DFT results

Task: estimate the transition-state theory on rev-vdW-DF2//r2SCAN+rVV10 result for the reaction O-[C4H12NSi]* + WCl5 → O-WCl4* + [C4H12NSi]Cl at a full inhibitor layer of bis(dimethylamino)dimethylsilane (bound by SiMe2(NMe2)2 + H* → SiC4H12N* + C2H7N; 1.8 per nm²), less one molecule per cell, on non-crystalline Al2O3 with 7.2 surface OH groups per square nanometer (1.11 nm² periodic slab, gas held at 10 Pa) (remark: not checked against measurements; an unconfirmed saddle; one patch of a glass that a learned potential made; other bonds change too; the slab has a lower form; with estimated vibrations).
Answer: log10 of the site-normalised net rate (s⁻¹) at 250 °C, parallel reactions not considered 4.0, log10 of the site-normalised net rate (s⁻¹) at 400 °C, parallel reactions not considered 3.6 and log10 of the site-normalised net rate (s⁻¹) at 550 °C, parallel reactions not considered 2.9

Q: What does ωB97M-V/SMD//B3LYP-D4 give for the Hf-O bond-breaking reaction in wet etching of Hf silicate by aqueous HCl (cluster model Hf(OH)3-OSi(OH)3) (via initial addition of the incoming ligand to the metal, 1 M etchant as a preformed complex, 3 added explicit waters) (remark: this method missed its lab check; includes the metal's uptake of water; the metal may hold too few waters; forms with a further bridge, which can be much lower, were left out)?
A: The ΔG(separated reactants → reactant complex) at 25 °C is -91.3 kJ/mol, the Gibbs free energy of the first transition state (Hf-Cl bond formation) relative to the separated reactants at 25 °C is -43.9 kJ/mol, the ΔG(INT1) at 25 °C relative to separated reactants (scissile bond intact, incoming non-water ligand coordinated to the metal) is -81.4 kJ/mol, the free energy of the second transition state (2 hydrogen transfers) with respect to the isolated reactants at 25 °C is -34.7 kJ/mol, the Gibbs energy of the 2nd intermediate with respect to the infinitely separated reactants at 25 °C (bond retained, new group other than water coordinated to the metal) is -43.7 kJ/mol and the ΔG(separated reactants → product complex) at 25 °C is -59.0 kJ/mol.

Task: estimate the r2SCAN+rVV10 result for the reaction [C2H5O]* + Ru(EtCp)2 → EtCp* + [C2H5O]Ru(EtCp) (Ru(EtCp)2 = bis(ethylcyclopentadienyl)ruthenium) at a full inhibitor layer of ethanol (bound by EtOH + OH* → C2H5O* + H2O; 5.9 per nm²), less one molecule per cell, on non-crystalline HfO2 with 6.7 surface OH groups per square nanometer (1.19 nm² of surface per supercell) (remark: not checked against measurements; from a constrained structure, not a true saddle; one patch of a glass that a learned potential made).
Answer: ETS − E(separated reactants) 4.58 eV and activation barrier from the adsorbed state 5.48 eV

Q: What does r2SCAN+rVV10 give for C at the Cu(111)/h-BN interface (coherent, 2 BN layers) (ground-state interstitial site, one solute per 0.66 nm² of interface, 1:1 surface-cell match, rotation angle 0°, BN under 0.7% and 0.7% in-plane strain) (remark: not checked against measurements; an idealized interface, with no sites tried inside the BN)?
A: The segregation energy from interstitial solution in bulk copper (negative when the solute is bound) is -0.27 eV.

Q: What does B2GP-PLYP-D3(BJ)//ωB97X-D3(BJ) give for the gas-phase DEA reaction SnH3Br + e⁻ → SnH3⁻ + Br (remark: not checked against measurements)?
A: The reaction threshold energy from thermochemistry at 0 K is 1.58 eV.

Q: What does PBEsol give for the band of the symmetric Si-H stretch of SiH2 bonded to Si (one mode per cell) at the reacting site after the step Si2H6(g) → Si2H5* + H* (at the two atoms of one dimer (bare Si and bare Si)) on clean Si0.75Ge0.25(001)-2×1 (computational cell 2.4 nm² in area) (remark: not checked against measurements; the product may have lower forms)?
A: The IR intensity per cell from the dynamic dipole normal to the surface is 0.1 km/mol.

Task: estimate the r2SCAN ΔSCF on r2SCAN+rVV10 geometries result for a Cl atom (in ClIn; bonded to In, and to Ru of the surface) of reacted InCl3 (split into ClIn (on Ru) and 2 × Cl (on Al and Ru)) on pristine RuAl(110) (areal coverage of 1.00 per square nanometer) (remark: its lab check passed, but had no case like this; other products may be lower).
Answer: Cl 2p3/2 binding energy (referenced to the Fermi level, calibrated to one measured line) 198.12 eV

Task: estimate the transition-state theory on rev-vdW-DF2//r2SCAN+rVV10 result for the reaction C6H11O* + H2O → C6H12O + OH* at a full inhibitor layer of 3-hexyne (bound by hexyne + H* → C6H11*; 2.7 per nm²) on non-crystalline TiO2 with 4.1 surface OH groups per square nanometer (1.46 nm² periodic slab, gas held at 10 Pa) (remark: r2SCAN+rVV10 missed its lab check on layers' densities and losses; one patch of a glass that a learned potential made; the loss may only thin the layer).
Answer: log10 of the site-normalised net rate (s⁻¹) at 150 °C, parallel reactions not considered -1.4, log10 of the site-normalised net rate (s⁻¹) at 250 °C, parallel reactions not considered -1.1, log10 of the site-normalised net rate (s⁻¹) at 350 °C, parallel reactions not considered -0.8 and log10 of the site-normalised net rate (s⁻¹) at 450 °C, parallel reactions not considered -0.6

Q: What does DLPNO-CCSD(T)/CBS//B3LYP-D4 plus ωB97M-V/SMD solvation with no outer waters give for the displacement of 2 H2O from aqueous [Ga(H2O)6]³⁺ by one C2O4²⁻ ion to form [Ga(C2O4)(H2O)4]⁺ (ligand, in any protonation state: oxalate) (remark: the same calculation in ωB97M-V/SMD missed its lab check; the method's mean absolute error on like measurements is 9.5 log units)?
A: The log10 of the association constant at 25 °C is 28.0.

Q: What does r2SCAN give for an O atom (bonded to 2 Ga and 1 Zn; 3.75 Å from the defect) at an O vacancy holding one H (charge +1; as H on metal; the missing O was bonded to 3 Ga; nearest metals Ga at 1.7 Å, Ga at 1.8 Å, Ga at 2.2 Å, Ga at 3.5 Å and Ga at 3.5 Å) in a-GaZnO (Ga:Zn = 5:1) (remark: such values missed their lab check; a learned potential made the glass)?
A: The C_Q (e²qQ/h) of ¹⁷O is 5.22 MHz and the quadrupole asymmetry parameter η is 0.25.

Q: What does optB88-vdW//rev-vdW-DF2 give for SiHBr3* → SiBr3* + H* on the Si-terminated C54-TiSi2(111) surface (remark: the same calculation in rev-vdW-DF2 missed its lab check; no saddle, as the path falls straight to the products)?
A: The energy barrier of the proposed pathway from the adsorbed reactant is 0.02 eV and the energy of the highest point on the proposed path relative to the gas-phase reactant is -0.56 eV.

Task: estimate the PBEsol ΔSCF on r2SCAN+rVV10 geometries result for a Hf atom (in Cl3Hf; bonded to 3 Cl, and to 2 N of the surface) of the adsorbed product of the step N-H* + HfCl4 → N-HfCl3* + HCl on Si(100)-2×1 surface saturated with H–Si–Si–NH2 dimers, all oriented the same way within a row (areal coverage of 0.85 per square nanometer) (remark: its lab check passed, but had no case like this; its calibration, in a metal, may not carry over; the product may have lower forms; less sure, as electrons probably drifted into a level that the hole pulls down; less sure for a transition metal in a compound).
Answer: Hf 4f7/2 core-level binding energy (CLBE, from the surface's pre-adsorption vacuum level, aligned to one measured peak) 20.38 eV

Q: What does PBEsol give for B-substituted anatase TiO2 with 2 B on the Ti sublattice and 1 vacancy on the O sublattice per 8 f.u. (minimum-energy configuration among those examined, at zero applied stress) (remark: the same calculation in r2SCAN+rVV10 missed its lab check; the rutile cell is probably only metastable; the anatase cell is probably only metastable; these methods wrongly put other TiO2 phases below rutile)?
A: The E − E_rutile is -76.8 meV per formula unit.

Q: What does rev-vdW-DF2 give for the reaction Nb(CH3)3* → Nb(CH3)2* + CH3* on Si-terminated NbSi2(10-12) (remark: this method missed its lab check; the surface itself rearranges; an earlier saddle may be higher; only an estimate, as no saddle converged)?
A: The barrier height from the adsorbed reactant to the transition state is 0.22 eV.

Q: What does r2SCAN+rVV10//rev-vdW-DF2 give for an adlayer of BH on Pt(111) (1.29 nm² cell) (remark: the surface itself rearranges; at best metastable in rev-vdW-DF2)?
A: The mean formation energy per adsorbate at 21.8 per nm², against BH3(g) and H2(g) is -1.30 eV and the mean formation energy per adsorbate at 22.5 per nm², against BH3(g) and H2(g) is -1.26 eV.

Q: What does scalar-relativistic r2SCAN give for an isolated pair of neutral Zn and Sr atoms (lowest electronic state found)?
A: The highest occupied orbital eigenvalue εH at 3.25 Å is -3.36 eV and the highest occupied orbital eigenvalue εH at 3.5 Å is -3.43 eV.

Q: What does PBE0-D3(BJ) give for the gas-phase reaction YCp3(py) → YCp3 + pyridine (py: pyridine)?
A: The reactant Y-N distance to the leaving group is 2.584 Å, the total Wiberg-Mayer bond index to the leaving ligand is 0.32, the reciprocal of the compliance constant of the bond that breaks is 54 N/m, the Bader charge of the leaving ligand in the reactant is 0.03 e and the vertical electronic dissociation energy (unrelaxed fragments) is 99 kJ/mol.

Task: estimate the r2SCAN+rVV10 result for polar orthorhombic (Pca21) Hf0.5Zr0.5O2 with La on 6.25% of the cation sites and Ta on 6.25% of the cation sites ((001)-oriented film, ε = -2% (biaxial), one Hf14Zr14La2Ta2O64 special quasirandom structure, monodomain, x1 along the long cell axis, x3 along P referenced to fluorite).
Answer: e33^clamped-ion 0.68 C m⁻², internal-strain part of the piezoelectric stress constant e33 -1.76 C m⁻² and clamped-ion elastic constant C33 450 GPa

Task: estimate the r2SCAN+rVV10 result for the reaction [C2H5S]* + MoO2Cl2 → Cl* + [C2H5S]MoO2Cl at a full inhibitor layer of ethanethiol (bound by EtSH → C2H5S* + ½ H2; 5.0 per nm²) on bare TiN(100) (1.78 nm² cell) (remark: not checked against measurements; other bonds change too).
Answer: reaction energy from the separated reactants to the separated products 0.03 eV

Task: estimate the LDA result for parallel-stacked bilayer MoSe2 along the AbA BcB → AbA CaC sliding path (P⊥ = 2 GPa, sites bottom → top, anions uppercase) (remark: not checked against measurements).
Answer: lattice constant set equal to that of the freestanding monolayer 3.244 Å, change in the electrostatic potential step (top vacuum minus bottom vacuum) 192.0 mV, reversible 2D polarisation P⊥ (half the absolute change in perpendicular dipole moment per unit area) 0.850 pC/m, potential energy barrier for sliding one layer over the other 35.85 meV per unit cell, sliding energy barrier per unit area 3.934 meV/Å² and maximum lateral force per unit area during interlayer sliding 1065 MPa

Task: estimate the r2SCAN+rVV10 result for N-covered Mo(100) at a coverage of 1.3 N atoms/nm², starting from the clean surface (periodic surface cell, 0.79 nm² in area) (remark: r2SCAN+rVV10's magnetism here may be an artefact).
Answer: mean net atomic charge (Bader) of added N with 5 Mo neighbours -1.43 e and r(N-Mo), average bond length for added N atoms bonded to 5 Mo 2.148 Å

Q: What does HSE06 + Boltzmann transport with a constant mean free path give for RuLu (space group Pm-3m) (crystal structure from r2SCAN) (remark: the same calculation in r2SCAN missed its lab check)?
A: The normal Hall coefficient at 295 K (low field, negative for n-type conduction) is 0.758 ×10⁻¹⁰ m³/C.

Task: estimate the HSE06 result for an O vacancy holding one H in amorphous InGaZnO4 (cooled at 3 K/ps) (mean over 3 sites with 1 In + 1 Ga + 2 Zn around the site) (remark: a learned potential made the glass; not checked against measurements).
Answer: ΔE_fill per H from H2 gas, empty vacancy q = 0, filled vacancy q = +1, EF at CBM (negative = energetically favourable) -0.54 eV and ΔE_fill per H from H2 gas, empty vacancy q = +2, filled vacancy q = +1, EF at CBM (negative = energetically favourable) -0.40 eV

Task: estimate the CCSD(T)//ωB97X-D3(BJ) result for the reaction ZrHCl(g) + e⁻ → ZrH⁺(g) + Cl(g) + 2e⁻ (remark: not checked against measurements).
Answer: reaction threshold energy from thermochemistry at 0 K 11.86 eV

Task: estimate the ωB97X-D3(BJ) result for the transition state of the gas-phase oxidative addition IrCl(CO)2 + H2O → IrH(OH)Cl(CO)2 (singlet path).
Answer: imaginary frequency magnitude 1180 1/cm and Hirshfeld partial charge summed over the first reactant's atoms 0.05 e

Task: estimate the ωB97M-V//ωB97X-D3(BJ) result for the gas-phase dissociation GaCl2(NEtMe)⁺ → GaCl(NEtMe) + Cl⁺ (remark: not checked against measurements).
Answer: ΔE_diss(0 K) 9.08 eV

Task: estimate the HSE06 result for Os at the Al position in wurtzite aluminium nitride (space group P63mc) (most favourable atomic arrangement for each defect charge) (remark: not checked against measurements).
Answer: defect relaxation volume in charge state -1 at EF = E_VBM 6.1 Å^3, charge-state -1 relaxation volume, Fermi level pinned to the conduction band edge -0.9 Å^3, formation energy shift per percent of tensile biaxial (001) strain, q = -1, at EF = EV -359 meV/% and formation energy change per unit tensile strain under [100] uniaxial stress, q = -1, EF at the valence band maximum -127 meV/%

Task: estimate the HSE06 on r2SCAN geometries result for an O atom (bonded to 2 In, 1 Ga and 1 Zn; 3.57 Å from the defect) at an O vacancy (charge +2; the missing O was bonded to 2 In and 2 Zn; nearest metals Zn at 1.8 Å, In at 2.3 Å, Zn at 2.9 Å, In at 2.9 Å and Zn at 3.2 Å) in a-In–Ga–Zn–O with cation ratio In:Ga:Zn = 2:1:2 (remark: such values missed their lab check; a learned potential made the glass).
Answer: C_Q (e²qQ/h) of ¹⁷O -3.88 MHz

Task: estimate the r2SCAN with a full core hole result for an O atom (neighbours Zn at 2.02 Å (which has 5 O), In at 2.09 Å (4 O), In at 2.32 Å (5 O), In at 2.33 Å (5 O); 2.53 Å from the defect) at an O vacancy (charge +2; the missing O was bonded to 1 In, 1 Ga and 1 Zn; nearest metals Zn at 2.1 Å, Ga at 2.4 Å, In at 2.5 Å, In at 3.0 Å and Zn at 3.0 Å) in amorphous In-Ga-Zn oxide (In:Ga:Zn = 4:2:3) (1 eV broadening, energy scale calibrated to ZnO's measured peak) (remark: not checked against measurements; a learned potential made the glass).
Answer: O K-edge XAS peak cross-section (1st of 4 peaks) 0.98 Mb, σ_abs at O K-edge peak 2 of 4 0.65 Mb, O K-edge XANES peak cross-section (peak 3 of 4) 0.50 Mb and O K-edge NEXAFS peak height (absolute cross section, 4th of 4 peaks) 0.47 Mb

Q: What does r2SCAN give for sphalerite-type Al0.83Sc0.17N with Lu occupying 4.17% of the cation sublattice (cell and ions relaxed to zero stress, single Al38Sc8Lu2N48 SQS cell) (remark: not checked against measurements)?
A: The lattice parameter a is 4.485 Å.

Task: estimate the LDA result for Ba-doped SrTiO3 perovskite (1 Ba replacing Sr per 4 f.u.) ((111) film at -2% biaxial strain, space group Pm, pseudocubic axes a ≤ b ≤ c) (remark: the same calculation in PBEsol on the r2SCAN+rVV10 structure missed its lab check; for one orientation of the dopants).
Answer: ε∞,aa 6.38, clamped-ion permittivity along the b axis 6.42 and ε∞ (E ∥ c) 6.42

Task: estimate the optB88-vdW//rev-vdW-DF2 result for NH2NH on EtCp-precovered Ru(0001) (1.9 EtCp/nm²) (slab area 1.59 × 10⁻¹⁴ cm² per cell) (remark: the same calculation in rev-vdW-DF2 missed its lab check on clean surfaces; the clean surface's cell may differ in width).
Answer: coverage-induced change in adsorption energy from the clean surface (positive if weaker) 0.38 eV